initially bare rutile SnO2(110), after replacing 1.6 O per nm² by S, surface area of 1.29 nm² per cell
functional: HSE06//r2SCAN+rVV10
remark: sensitive to the slab's thickness
E_HOMO of the slab's top half (vs. vacuum level): -7.62 eV
CBM of the slab's upper half vs. vacuum: -6.25 eV

clean p(2×2)-reconstructed Si(100) surface with asymmetric (buckled) dimers after uptake of 0.8 S atoms/nm², surface area of 1.18 nm² per cell
functional: HSE06//r2SCAN+rVV10
remark: r2SCAN+rVV10 missed its lab check on level shifts
E_HOMO of the slab's top half (vs. vacuum level): -5.59 eV
CBM of the slab's upper half vs. vacuum: -4.69 eV

mixed H/Br-terminated Ge(111), made from the one-H-per-top-Ge-atom surface by replacing 7.2 H per nm² with Br, surface area of 1.25 nm² per cell
functional: r2SCAN+rVV10
remark: this method missed its lab check on level shifts
E_HOMO of the slab's top half (vs. vacuum level): -5.69 eV
CBM of the slab's upper half vs. vacuum: -5.02 eV

hydroxyl-covered MgO(111) with a starting bridging OH coverage of 13.1 nm⁻², after HCl adsorption to 4.4 nm⁻², surface area of 0.92 nm² per cell
functional: r2SCAN+rVV10
remark: a rebuilt layer, which a real surface needn't reach
E_HOMO of the slab's top half (vs. vacuum level): -7.17 eV

Br-substituted rutile GeO2(110) (initially bare, 2.8 O/nm² replaced, 2 Br per O), surface area of 1.07 nm² per cell
functional: HSE06//r2SCAN+rVV10
remark: sensitive to the slab's thickness
E_HOMO of the slab's top half (vs. vacuum level): -7.61 eV
CBM of the slab's upper half vs. vacuum: -4.63 eV

initially bare anatase TiO2(001) after replacing 7.0 O per nm² with S, surface area of 1.28 nm² per cell
functional: HSE06//r2SCAN+rVV10
remark: the starting surface has a lower form
E_HOMO of the slab's top half (vs. vacuum level): -7.55 eV
CBM of the slab's upper half vs. vacuum: -5.54 eV

hexagonal La2O3(0001) surface, bare to begin with, after 7.5 O per nm² were each replaced by 2 F, surface area of 1.20 nm² per cell
functional: r2SCAN+rVV10
remark: a rebuilt layer, which a real surface needn't reach
E_HOMO of the slab's top half (vs. vacuum level): -6.14 eV
CBM of the slab's upper half vs. vacuum: -1.07 eV

initially bare α-Al2O3(1-102), after adsorbing 1.6 HBr per nm², 1.22 nm² cell
functional: HSE06//r2SCAN+rVV10
E_HOMO of the slab's top half (vs. vacuum level): -7.85 eV
CBM of the slab's upper half vs. vacuum: -2.22 eV